{"formula": "hydroxylated α-cristobalite SiO2(101) with 4.9 single silanols per nm², after adsorption of 4.9 HF per nm²", "case": "1.63 nm² cell", "xc": "r²SCAN+rVV10", "mean Bader charge on the unmodified surface, lifted O bonded to 1 added H [e]": -1.45, "average Bader charge after modification on lifted surface O bonded to 1 added H [e]": -1.22}
{"formula": "Au(100) surface carrying 0.7 adsorbed bromine atoms per nm², with no termination before adsorption", "case": "1.34 nm² cell", "xc": "r²SCAN+rVV10", "avg. Bader partial charge prior to modification, surface Au binding 1 added Br [e]": -0.05, "average Bader charge on surface Au atoms with 1 added Br, after surface modification [e]": 0.06, "average backbond length to Au before the modification for surface Au bound to 1 of the added Br (intact backbonds only) [Å]": 2.891, "avg. Au-Au back bond length, modified surface, intact bonds, surface Au with 1 added Br [Å]": 2.954}
{"formula": "Cu(100) surface carrying 1.0 adsorbed bromine atoms per nm², with no termination before adsorption", "case": "1.01 nm² cell", "xc": "r²SCAN+rVV10", "avg. Bader partial charge prior to modification, surface Cu binding 1 added Br [e]": -0.02, "average Bader charge on surface Cu atoms with 1 added Br, after surface modification [e]": 0.10, "average backbond length to Cu before the modification for surface Cu bound to 1 of the added Br (intact backbonds only) [Å]": 2.499, "avg. Cu-Cu back bond length, modified surface, intact bonds, surface Cu with 1 added Br [Å]": 2.525}
{"formula": "rearranged F-containing amorphous HfO2 after adsorption of 3.3 HF/nm²", "case": "1.20 nm² cell", "xc": "r²SCAN+rVV10", "remark": "a rebuilt layer, which a real surface needn't reach; one patch of a glass that a learned potential made", "avg. Bader partial charge prior to modification, surface Hf binding 3 added F [e]": 2.74, "average Bader charge on surface Hf atoms with 3 added F, after surface modification [e]": 2.82, "average bond length d_avg of unbroken back bonds to F and O (pre-modification, surface Hf that bonds to 3 added F) [Å]": 2.054, "mean interatomic distance along the retained back-bonds between surface Hf bound to 3 newly introduced F and its F and O neighbours, following modification [Å]": 2.098}
{"formula": "initially bare TiN(111), ending in Ti, after replacing 3.2 N per nm² by 3 Cl each", "case": "0.93 nm² cell", "xc": "r²SCAN+rVV10", "remark": "r2SCAN+rVV10's magnetism here may be an artefact", "avg. Bader partial charge prior to modification, surface Ti binding 2 added Cl [e]": 1.04, "average Bader charge on surface Ti atoms with 2 added Cl, after surface modification [e]": 1.29, "⟨d(Ti–N)⟩ of the intact back bonds before modification for surface Ti bonded to 2 of the added Cl atoms [Å]": 2.059, "average length of the unbroken Ti–N back bonds after surface modification, for surface Ti atoms with 2 added Cl attached [Å]": 2.046}
{"formula": "Al(110) surface carrying 8.9 adsorbed chlorine atoms per nm², with no termination before adsorption", "case": "0.90 nm² cell", "xc": "r²SCAN+rVV10", "remark": "a rebuilt layer, which a real surface needn't reach", "avg. Bader partial charge prior to modification, surface Al binding 1 added Cl [e]": -0.07, "average Bader charge on surface Al atoms with 1 added Cl, after surface modification [e]": 0.52, "average backbond length to Al before the modification for surface Al bound to 1 of the added Cl (intact backbonds only) [Å]": 2.787, "avg. Al-Al back bond length, modified surface, intact bonds, surface Al with 1 added Cl [Å]": 2.798}
{"formula": "initially bare α-Al2O3(0001), after adsorbing 7.3 HCl per nm²", "case": "1.37 nm² cell", "xc": "r²SCAN+rVV10", "remark": "a rebuilt layer, which a real surface needn't reach", "avg. Bader partial charge prior to modification, surface O binding 1 added H [e]": -1.71, "average Bader charge on surface O atoms with 1 added H, after surface modification [e]": -1.52, "⟨d(O–Al)⟩ of the intact back bonds before modification for surface O bonded to 1 of the added H atoms [Å]": 1.804, "average length of the unbroken O–Al back bonds after surface modification, for surface O atoms with 1 added H attached [Å]": 1.939}
{"formula": "initially bare β-Si3N4(10-10), after adsorbing 13.6 Cl per nm²", "case": "1.32 nm² cell", "xc": "r²SCAN+rVV10", "remark": "a rebuilt layer, which a real surface needn't reach", "avg. Bader partial charge prior to modification, surface Si binding 1 added Cl [e]": 3.14, "average Bader charge on surface Si atoms with 1 added Cl, after surface modification [e]": 3.15, "⟨d(Si–N)⟩ of the intact back bonds before modification for surface Si bonded to 1 of the added Cl atoms [Å]": 1.716, "average length of the unbroken Si–N back bonds after surface modification, for surface Si atoms with 1 added Cl attached [Å]": 1.738}